Calculated properties

A (11-20)-oriented surface of BaAgAs (P63/mmc) (11.4 Å film) was studied in DFT-r2SCAN, where its average nearest-neighbor distance equals 2.829 Å, its separation of the film's two opposite outermost atomic planes equals 9.334 Å and its shortest nearest-neighbor distance equals 2.534 Å. A 2D form of CdGeI4 (Pm) (3 layers) was studied in PBE+D3(BJ), where its average nearest-neighbor distance equals 3.002 Å, its distance between the outermost atomic planes equals 17.30 Å and its mean interlayer spacing ⟨d⟩ equals 6.886 Å. A 2D form of CuSnO2 (P4mm) (1 layer) was studied in r2SCAN+D3(BJ), where its average nearest-neighbor distance equals 2.000 Å, its distance between the outermost atomic planes equals 1.521 Å and its a-axis length equals 3.786 Å. Within DFT-PBE, the (110) surface of TiTaSi4 (F222) (8.3 Å film) is found to have an average nearest-neighbor distance of 2.526 Å, a separation of the film's two opposite outermost atomic planes of 7.311 Å and a shortest nearest-neighbor distance of 2.488 Å. Within DFT-PBEsol, the (010) surface of HfWO4 (Cmmm) (6.9 Å film) is found to have an average nearest-neighbor distance of 1.973 Å, a separation of the film's two opposite outermost atomic planes of 6.341 Å and a shortest nearest-neighbor distance of 1.906 Å. The (110) surface of TaRu2Al (P4/mmm) (6.6 Å film) was studied in DFT-PBE, where its average nearest-neighbor distance equals 2.612 Å, its separation of the film's two opposite outermost atomic planes equals 4.621 Å and its shortest nearest-neighbor distance equals 2.544 Å. A (100)-oriented surface of Mn2Fe2Co (C2/m) (11.5 Å film) was studied in DFT-PBEsol, where its average nearest-neighbor distance equals 2.376 Å, its separation of the film's two opposite outermost atomic planes equals 10.27 Å and its shortest nearest-neighbor distance equals 2.368 Å. Within DFT-PBEsol, a (100)-oriented surface of Ga2Al3P2As3 (Imm2) (4.0 Å film) is found to have an average nearest-neighbor distance of 2.349 Å, a separation of the film's two opposite outermost atomic planes of 3.644 Å and a shortest nearest-neighbor distance of 2.281 Å. Within DFT-r2SCAN, a (010)-oriented surface of In2AlPAs2 (Imm2) (12.5 Å film) is found to have an average nearest-neighbor distance of 2.491 Å, a separation of the film's two opposite outermost atomic planes of 10.74 Å and a shortest nearest-neighbor distance of 2.435 Å. Within DFT-PBEsol, a (10-11)-oriented surface of IrCo6 (R-3) (4.2 Å film) is found to have an average nearest-neighbor distance of 2.358 Å, a separation of the film's two opposite outermost atomic planes of 3.269 Å and a shortest nearest-neighbor distance of 2.327 Å. A (010)-oriented surface of WMo2 (Fmmm) (4.4 Å film) was studied in DFT-PBEsol, where its average nearest-neighbor distance equals 2.558 Å, its separation of the film's two opposite outermost atomic planes equals 2.042 Å and its shortest nearest-neighbor distance equals 2.549 Å. A (110)-oriented surface of WGeSi (I4mm) (13.9 Å film) was studied in DFT-PBE, where its average nearest-neighbor distance equals 2.581 Å, its separation of the film's two opposite outermost atomic planes equals 12.04 Å and its shortest nearest-neighbor distance equals 2.499 Å.